DFT results

When the (11-23) surface plane of Ti2S3 (titanium(III) sulfide) (space group R-3) (Ti termination above 3 S) is calculated with r2SCAN, the E_vac − E_F is 4.48 eV.
When the (111) surface plane of bcc aluminum (half a plane of Al termination above Al) is calculated with r2SCAN, the E_vac − E_F is 4.18 eV. When Al (Fm-3m) is measured, the work function is 4.3 eV (single crystal, (111) face).
We ran r2SCAN on the (101) surface of LaZn2 (space group Imma) (ending in La over La) and found that its E_vac − E_F is 2.46 eV.
We ran r2SCAN on the (010) surface plane of FeB4 (iron tetraboride) (space group Pnnm) (half a plane of B termination above B and B) and found that its E_vac − E_F is 6.03 eV.
We ran r2SCAN on the (001) surface plane of scandium chromium silicide (Sc2Cr3Si4) (space group P41212) (half a plane of Sc termination above Cr) and found that its E_vac − E_F is 3.32 eV.
When the (111) surface plane of cubic perovskite BaMoO3 (BaO3 termination above Mo) is calculated with r2SCAN, the E_vac − E_F is 2.15 eV.
We ran r2SCAN on the (001) surface plane of holmium copper germanide (Ho2CuGe6) (space group Amm2) (Ho termination above Ge) and found that its E_vac − E_F is 2.53 eV.
When the (010) surface of Sc9Te2 (space group Cmc21) (ending in Sc over 3 Sc) is calculated with r2SCAN, the E_vac − E_F is 3.29 eV.
When the (110) surface of Th3Tl5 (space group Cmcm) (ending in Tl over Tl) is calculated with r2SCAN, the E_vac − E_F is 3.98 eV.
When the (11-20) surface of La3PdAg2In3 (space group P-62m) (ending in 2 In over PdAg2) is calculated with r2SCAN, the E_vac − E_F is 4.01 eV.
We ran r2SCAN+rVV10 on the (0001) surface plane of Mo2SSe2Te (space group P3m1) (S termination above Mo, S and Te) and found that its E_vac − E_F is 5.14 eV.
We ran r2SCAN on the (001) surface plane of Sc6SeTe2 (space group C2/m) (Te termination above Sc) and found that its E_vac − E_F is 3.33 eV.